We ran BEEF-vdW on intermetallic MgGa3 (111) (Pm-3m) (7.2 Å film) and found that its work function is 4.1 eV.

When a neutral Al vacancy (VAl) (8-fold site) in intermetallic RuCu2Al3 (P4/mmm) (24-atom cell) is calculated with r2SCAN, the mean outward shift of the defect site's first shell of neighbours is -0.111 Å and the largest shift of a host atom is 0.112 Å.

We ran r2SCAN on the (0001) surface of Ta2NbCo9 (R-3m) (6.2 Å film) and found that its work function is 4.9 eV.

When Ru on the Fe site (RuFe) in europium iron silicide EuFe2Si2 (I4/mmm) (1 in 10) is calculated with PBEsol (remark: doubtful), the density of states within about 0.4 eV of the Fermi level is 1.862 states/eV per atom, the spin polarisation near the Fermi level is 68.61 %, the net spin moment of the cell is 29.33 μB and the largest spin moment on one atom is 6.590 μB.

When a neutral Li interstitial in BaLaAuTe3 (P21/m) (24-atom cell) is calculated with HSE06, the computed widest gap near the Fermi level is 1.019 eV and the computed gap between filled and empty levels is 0.000 eV.

When Sn2Si3C4Ge (010) (Imm2) (5.1 Å film) is calculated with r2SCAN+SOC, the density of states within about 0.2 eV of the Fermi level is 0.430 states/eV per atom.

When intermetallic Ti2TaW2Mo4 (C2/m) is calculated with OFR2 (remark: doubtful: it includes the strain energy of another functional's geometry), the formation energy is -0.1 eV per atom.

When Ge on the P site (GeP) (site 2 of 2) in BaH2SiP4O14 (P-1) (1 in 8) is calculated with HSE06, the lattice constant a is 4.690 Å, the lattice constant b is 6.742 Å, the lattice constant c is 9.266 Å, the mean distance from the doped site to its 4 nearest neighbours is 1.740 Å and the change in volume per atom is 2.295 %.

We ran GAM on neutral Ru on the Nb site (RuNb) in intermetallic TiNb2Ru6Al3 (I4/mmm) (24-atom cell, from the pure elements) (remark: doubtful: it includes the strain energy of another functional's geometry) and found that its formation energy is 1.9 eV.

We ran r2SCAN+rVV10 on Au on the Rh site (Au(Rh)) (next to 4 Rh, 8 Ti and 2 V) in intermetallic Ti6VRh5 (C2/m) (1 in 15) and found that its density of states within about 0.4 eV of the Fermi level is 0.868 states/eV per atom.

When the (100) surface of SrAuCuSi2 (I-4m2) (8.5 Å film) is calculated with HSE06, the work function is 3.9 eV.

When Zr on the La site (ZrLa) in LaPtBN (P4/nmm) (1 in 8) is calculated with TM (remark: doubtful: it includes the strain energy of another functional's geometry), the substitution energy is 1.2 eV.

We ran HSE06 on intermetallic NbFeNi2 (100) (I4/mmm) (3.6 Å film) and found that its magnetic moment is 0.7 μB per atom.

We ran LAK on As on the Te site (AsTe) in Cd3ZnSe3Te (R3m) (1 in 4) and found that its computed widest gap near the Fermi level is 1.279 eV and its computed gap between filled and empty levels is 0.000 eV.

When the (100) facet of nickel zirconium germanide Ni2ZrGe2 (P4/nmm) (7.6 Å film) is calculated with r2SCAN, the mean distance to the nearest neighbour is 2.395 Å, the distance between the film's outermost nuclei is 6.443 Å and the shortest distance between two atoms is 2.267 Å.

We ran PBEsol+DMFT on intermetallic Ti2Co3IrPt2 (C2/m) and found that its largest lasting moment of a d shell in the paramagnet is 0.534 μB, its largest instantaneous moment of a d shell is 1.589 μB and its mass enhancement of the quasiparticles is 1.677.

When a neutral Pd vacancy (site 6 of 7) in Pd14ZnAs (Amm2) (32-atom cell) is calculated with PBEsol, the density of states within about 0.4 eV of the Fermi level is 1.180 states/eV per atom.

We ran HSE06 on As substituting for S (site 5 of 6) in Zn4S3Te (Cm) (1 in 12) (remark: doubtful: it includes the strain energy of another functional's geometry) and found that its substitution energy is 2.2 eV.

When intermetallic CoCuSn2 (11-20) (P-6m2) (8.0 Å film) is calculated with HSE12s, the density of states within about 0.2 eV of the Fermi level is 0.416 states/eV per atom, the spin polarisation near the Fermi level is 1.45 % and the largest spin moment on one atom is 2.001 μB.

We ran PBEsol on the (100) surface of Sc3Pd7 (C2/m) (14.1 Å film) and found that its surface energy is 1.6 J/m².

When Nb on the Ta site (NbTa) (site 1 of 2) in hafnium tantalum carbide HfTa3C4 (I4/mmm) (1 in 12) is calculated with HSE06, the density of states within about 0.4 eV of the Fermi level is 0.243 states/eV per atom.

When intermetallic HfIr8 (100) (I4/mmm) (8.2 Å film) is calculated with HSE06, the density of states within about 0.2 eV of the Fermi level is 0.924 states/eV per atom.

We ran r2SCAN on anti-PbCl2-type rubidium telluride (010) (8.2 Å film) and found that its ionization energy is 3.5 eV. Measurements on Rb2Te (phase not stated) find an ionisation energy of 3.7 eV (photoemission threshold).

We ran r2SCAN on the (10-10) surface of Y2Co3Ge (P63/mmc) (9.0 Å film) and found that its work function is 3.0 eV.